At the r2SCAN with semicore states level, the 108 O atoms in amorphous In-Ga-O with In:Ga = 1:5 (non-defective cell, melt-quench realization 5) (remark: such values missed their lab check; a learned potential made the glass) shows an overall mean magnitude of the ¹⁷O NMR quadrupolar coupling C_Q of 4.87 MHz, a ⟨abs(C_Q)⟩ of ¹⁷O over the 3 sites with 2 metal–O bonds each of 5.15 MHz, a ⟨abs(C_Q)⟩ of ¹⁷O over the 92 sites with 3 metal–O bonds each of 5.14 MHz and a ⟨abs(C_Q)⟩ of ¹⁷O over the 13 sites with 4 metal–O bonds each of 2.94 MHz.

According to LAK on r2SCAN geometries, the 96 O atoms in amorphous In-Zn-O with In:Zn = 2:1 (non-defective cell, melt-quench realization 6) (remark: such values missed their lab check; a learned potential made the glass) has an overall mean magnitude of the ¹⁷O NMR quadrupolar coupling C_Q of 2.75 MHz, a ⟨abs(C_Q)⟩ of ¹⁷O over the 20 sites with 3 metal–O bonds each of 4.15 MHz and a ⟨abs(C_Q)⟩ of ¹⁷O over the 75 sites with 4 metal–O bonds each of 2.39 MHz.